Computed values

Compound	Symmetry	Case	Method	Remark	Result
Al$_5$NiHf	P4/mmm	neutral V$_{\mathrm{Ni}}$ defect, 28-atom cell, from the pure elements	r2SCAN+rVV10	-	formation enthalpy 2.30 eV
Zn$_2$TlCsSb$_2$	P$\bar{3}$m1	-	vdW-DF3-opt1	doubtful: the gap is so narrow that the bands may be inverted	electron band mass 0.02 m_e